DFT results

Within PET-OMat-S (machine-learned potential), 4H-carborundum (P6_3mc) (-4.5% biaxial strain in the (0001) plane) is found to have a strain energy per atom of 84.74 meV/atom and a direction-averaged in-plane stress σip (positive for tension) of -31.16 GPa.

FeCo3 (P4/mmm) (+2% biaxial strain in the (100) plane) was studied in AM05, where its net magnetic moment μ equals 1.90 μ_B/atom.

hexagonal CsMgCl3 (P63/mmc) (+1.5% uniaxial strain along [0001], other dimensions held) was studied in DFT (PBE), where its directionally averaged hole effective mass (harmonic mean) equals 2.396 m0, its strain energy per atom equals 0.824 meV/atom and its σ (uniaxial, tension positive) equals 0.713 GPa.

4H-GeC (P63mc) (started as P63mc (form 2)) was studied in DFT (PBEsol), where its Hill shear modulus equals 152.6 GPa, its Young's modulus (Voigt–Reuss–Hill average) equals 359.4 GPa, its total-energy difference E − E_P3m1 equals -0.73 meV/atom, its ν_VRH equals 0.178 and its Vickers hardness HV from an empirical formula equals 23.04 GPa.

In experiments on IrO2 (P42/mnm), a = 4.49, c = 3.14 Å (rutile) and the density is 11.7 g/cm³ (tetragonal, 298 K). Within DFT (PBE), rutile-type iridium(IV) oxide is found to have an a-axis lattice constant of 4.540 angstrom, a unit-cell edge length c of 3.190 angstrom, a crystallographic density Dx of 11.32 g/cm^3 and a mean nearest-neighbour (NN) spacing of 1.981 angstrom.

TiVO4 (I-4m2) (-3.6% uniaxial strain along [001], other dimensions held) was studied in MACE-MPA-0 (machine-learned potential), where its strain energy per atom equals 9.282 meV/atom and its σ (uniaxial, tension positive) equals -7.156 GPa.

Within DFT (PBEsol), Ge2ZrSnO6 (R3m) (+1% biaxial strain in the (10-10) plane) is found to have a unit-cell edge length c of 14.75 angstrom, a crystallographic density Dx of 5.345 g/cm^3, a mean nearest-neighbour (NN) spacing of 2.003 angstrom, a min. O–1NN distance of 1.996 angstrom, a d_max from O to its first coordination shell of 2.204 angstrom and an ε⊥ (normal to the (10-10) plane) of -0.879 %.

Within vdW-DF-C09, a sheet of Sn2ZnO3 (+4% biaxial strain in its plane) (remark: doubtful: it relaxed to a cell whose proportions differ from the given one's by over 8%) is found to have a strain energy per atom of 22.28 meV/atom and a mean in-plane 2D stress (positive = tensile) of 2.280 N/m.

TaWS3Te (P3m1) was studied in DFT-LDA, where its D(E) averaged from about 0.2 eV below to about 0.2 eV above EF equals 0.429 states/eV per atom.

B3N2As (P6_3/mmc) was studied in rVV10, where its V/N equals 12.6 Å³/atom.

Within DFT (PBE), Nb2Mo3Co2Si (Ibam) is found to have an a-axis lattice constant of 9.607 angstrom, a b-axis lattice constant of 9.930 angstrom and a unit-cell edge length c of 4.916 angstrom.

Ge3C (P3m1) was studied in PET-OMAD-S (machine-learned potential), where its elastic modulus C44 equals 16.26 GPa.

MgCd3S4 (Amm2) (-4.5% uniaxial strain along [001]) was studied in DFT (PBE), where its V/N equals 24.9 Å³/atom.

Within r2SCAN meta-GGA, HfGe2SiO8 (Pmmm) (at 7.5 GPa) is found to have a V/N of 9.6 Å³/atom.

Cd3SeTe2 (P-3m1) (at 4.5 GPa) was studied in DFT (PBEsol), where its D(E) averaged from about 0.2 eV below to about 0.2 eV above EF equals 0.333 states/eV per atom.

Li2SrGa2 (I4/mmm) (+1% biaxial strain in the (001) plane) was studied in DFT (PBEsol) (remark: doubtful), where its min. Ga–1NN distance equals 2.410 angstrom.